{"formula": "the aqueous conversion of [Zn(C3H4N2)2(H2O)4]²⁺ (octahedral, singlet, ligand bound by 2 ring N, protonated at ring N ×2) to [Zn(C3H4N2)2(H2O)3]²⁺ (trigonal bipyramidal, singlet, ligand bound by 2 ring N, protonated at ring N ×2)", "case": "balanced by liquid water; ligand, in any protonation state: imidazole", "xc": "PBE0-D3(BJ)/SMD//B3LYP-D4 with no outer waters", "remark": "not checked against measurements", "ΔG⦵ at 25 °C [kJ mol⁻¹]": -7.9}
{"formula": "aqueous conversion of [In(C2H4NO2)(H2O)4]²⁺ (octahedral, singlet, ligand bound by 1 O on N and 1 carbonyl O, protonated at amide N) to [In(C2H4NO2)(H2O)5]²⁺ (pentagonal bipyramidal, singlet, ligand bound by 1 O on N and 1 carbonyl O, protonated at amide N)", "case": "balanced by liquid water; ligand, in any protonation state: acetohydroxamate", "xc": "r2SCAN-D4/SMD//B3LYP-D4 with no outer waters", "remark": "not checked against measurements", "ΔG⦵ at 25 °C [kJ mol⁻¹]": 4.8}